{"compound": "a free-standing (101) film of 12 cation layers cut from polar orthorhombic (Pca21) HfO2", "system": "polar axis c, 1×2 cell, with 1 × (O²⁻ added on the positive face and O²⁻ taken off on the negative face) per 73 Å² cell", "method": "r2SCAN+rVV10", "remark": "not checked against measurements; the bare film is only metastable", "energy change from the bare film (per pair of charges put on the faces, negative if favorable) [eV]": -3.147, "change in ionisation energy from the bare film (from the bulk band edge, mean of both faces) [eV]": 0.10}
{"compound": "2-atom cobalt cluster on the α-cristobalite SiO2(101) surface functionalized with 4.9 NH2 groups per nm²", "system": "most stable three-dimensional or standing geometry", "method": "r2SCAN+rVV10", "remark": "the surface is metastable, as it has a lower form", "shortest Co-Co distance within the cluster [Å]": 2.17, "shortest distance to a surface N atom [Å]": 2.03, "net Bader charge on the cluster [e]": -0.05, "net Hirshfeld spin moment on the cluster [μB]": 4.1, "adhesion energy against the free cluster frozen in this shape (positive if bound) [eV]": 1.78}